First-principles data

trigonal As₂LaMgNi₂ in P3̄m1, #164
functional: SCAN
remark: doubtful: it includes the strain energy of another functional's geometry
E_f: -0.86 eV atom⁻¹

In2Ga2PSb3 in Cm
functional: PBEsol
E_f: -0.12 eV atom⁻¹

monoclinic HgSc₂Se₂Te₂ in C2, #5, under biaxial strain of +3% in the (001) plane, other dimensions fixed
functional: PBEsol
lowest optical phonon frequency at Γ (imaginary shown as negative): 22.91 cm⁻¹
mean electronic dielectric constant ε∞: 8.131
directionally averaged long-wavelength refractive index: 2.852

cubic AgF₆I in Fm3̄m, #225
functional: SCAN0
theoretical bandgap: 4.11 eV

rhombohedral Mg₄O₇Te in R3, #146
functional: LDA
directionally averaged hole effective mass (harmonic mean): 2.616 m_0

S in Cmme, at 8 GPa
functional: HSE06+D3
longest S bond length in the first coordination shell: 1.847 Å
volume change: -28.87 %

Zn6S5Te in Cm, +2% uniaxial strain along [010], other dimensions held
functional: HSE06
theoretical bandgap: 1.87 eV

YRu2Cu2C in P4/mmm
functional: PBEsol
cell volume per atom: 14.2 Å3/atom

monoclinic Ba₂HN₂ in C2/c, #15, +2% biaxial strain parallel to (001)
functional: BEEF-vdW
mean density of states in a window of roughly ±0.2 eV centred on EF: 0.439 states/eV per atom
E_strained − E_unstrained: 1.455 meV/atom
mean biaxial stress (tension positive): 0.680 GPa

rhombohedral Al₄Co in R3̄m, #166
functional: HSE06
cell volume per atom: 14.8 Å3/atom

BaEu3Zn2 in P4mm
functional: PET-OMat-S (machine-learned potential)
bulk elastic modulus: 19 GPa

rhombohedral AuInS₂ in R3̄m, #166, +1% uniaxial strain parallel to [0001]
functional: mTASK
theoretical minimum direct band gap: 2.129 eV

orthorhombic CuGe₃La₃ in Imm2, #44, -1% biaxial strain parallel to (001)
functional: HISS
mean density of states in a window of roughly ±0.2 eV centred on EF: 0.681 states/eV per atom
E_strained − E_unstrained: 2.157 meV/atom
mean biaxial stress (tension positive): -1.446 GPa

orthorhombic NbRu₇ in Fmm2, #42
functional: optB88-vdW
theoretical bandgap: 0.00 eV

monoclinic Ca₂HfP₃SbZr in Pm, #6
functional: PBEsol
mean density of states in a window of roughly ±0.2 eV centred on EF: 0.197 states/eV per atom

trigonal InLuMg₂Y₂ in P3̄m1, #164
functional: HSE06
bulk elastic modulus: 51 GPa